First-principles data

ωB97M-V//ωB97X-D3(BJ) predicts that the dipolar dissociation (DD) channel e⁻ + AlCl(OH)2 → [OH]⁻ + [AlCl(OH)]⁺ + e⁻ (gas phase) (remark: not checked against measurements) has a minimum energy thermochemically required for the reaction at 0 K of 11.25 eV.

ωB97M-V//ωB97X-D3(BJ) gives the gas-phase ion-pair formation e⁻ + GeMe3(NHtBu) → GeMe2(NHtBu)⁺ + CH3⁻ + e⁻ (remark: not checked against measurements) a minimum energy thermochemically required for the reaction at 0 K of 8.92 eV.

B2GP-PLYP-D3(BJ)//ωB97X-D3(BJ) predicts that the gas-phase dissociative ionization e⁻ + Sc(MeCp)3 → Sc(MeCp)2 + MeCp⁺ + 2 e⁻ (remark: not checked against measurements; a ground state's spin is unsure) has a minimum energy thermochemically required for the reaction at 0 K of 11.19 eV.

B2GP-PLYP-D3(BJ)//ωB97X-D3(BJ) predicts that e + Fe(C6H6) → C6H6+ + Fe- + e (ion-pair production, gas phase) (remark: not checked against measurements) has a minimum energy thermochemically required for the reaction at 0 K of 9.26 eV.

ωB97M-V//ωB97X-D3(BJ) gives the gas-phase dissociative electron attachment e⁻ + GaMe(O2CH) → GaMe + O2CH⁻ (remark: not checked against measurements) a minimum energy thermochemically required for the reaction at 0 K of -0.36 eV.

r2SCAN-D4//ωB97X-D3(BJ) predicts that the gas-phase dissociative electron attachment e⁻ + Sn(iPr)(NMe2)3 → Sn(iPr)(NMe2)2 + NMe2⁻ (remark: not checked against measurements) has a minimum energy thermochemically required for the reaction at 0 K of 1.66 eV.

CCSD(T)//ωB97X-D3(BJ) predicts that the gas-phase dissociative ionization e⁻ + SiH(NHtBu) → SiH⁺ + NHtBu + 2 e⁻ (remark: not checked against measurements) has a minimum energy thermochemically required for the reaction at 0 K of 12.26 eV.

CCSD(T)//ωB97X-D3(BJ) predicts that the gas-phase dissociative ionization e⁻ + PH2(NEtMe) → PH2⁺ + NEtMe + 2 e⁻ (remark: not checked against measurements) has a minimum energy thermochemically required for the reaction at 0 K of 12.57 eV.

CCSD(T)//ωB97X-D3(BJ) predicts that the MoHCl4⁻ + H dissociation channel of electron attachment to an isolated MoH2Cl4 molecule (remark: not checked against measurements; some of this molecule's thresholds have a large triples correction; the neutral has a lower form) has a minimum energy thermochemically required for the reaction at 0 K of -1.96 eV.

B2GP-PLYP-D3(BJ)//ωB97X-D3(BJ) predicts that the gas-phase ion-pair formation e⁻ + Hnacnac → CH3NC(CH3)CHC(CH3)NH⁺ (rearranged) + CH3⁻ + e⁻ (parent molecule: N,N'-dimethyl-2,4-pentanediimine (enamine)) (remark: not checked against measurements) has a minimum energy thermochemically required for the reaction at 0 K of 7.80 eV.

B2GP-PLYP-D3(BJ)//ωB97X-D3(BJ) gives the gas-phase dissociative electron attachment e⁻ + SnF2Cl → SnFCl⁻ + F (remark: not checked against measurements) a minimum energy thermochemically required for the reaction at 0 K of 1.33 eV.

ωB97M-V//ωB97X-D3(BJ) gives IrCl(CO)2⁻ formation through loss of neutral CO in DEA to gaseous IrCl(CO)3 (remark: not checked against measurements) a minimum energy thermochemically required for the reaction at 0 K of -0.56 eV.

PBE0-D3(BJ)//ωB97X-D3(BJ) gives the gas-phase dissociative ionization e⁻ + GeCl3(dmae) → GeCl2(dmae)⁺ + Cl + 2 e⁻ (dmae: 2-dimethylaminoethoxo) (remark: not checked against measurements) a minimum energy thermochemically required for the reaction at 0 K of 9.39 eV.

ωB97M-V//ωB97X-D3(BJ) gives dissociative electron capture by gaseous PCl2Br to give PClBr + Cl⁻ (remark: not checked against measurements) a minimum energy thermochemically required for the reaction at 0 K of -0.29 eV.

ωB97M-V//ωB97X-D3(BJ) gives the gas-phase dissociative electron attachment e⁻ + V(OMe) → V⁻ + OCH3 (remark: not checked against measurements) a minimum energy thermochemically required for the reaction at 0 K of 3.25 eV.

B2GP-PLYP-D3(BJ)//ωB97X-D3(BJ) gives the gas-phase dissociative ionization e⁻ + Fe(acac) → Fe⁺ + acac + 2 e⁻ (acac: acetylacetonato) (remark: not checked against measurements; a ground state's spin is unsure) a minimum energy thermochemically required for the reaction at 0 K of 11.26 eV.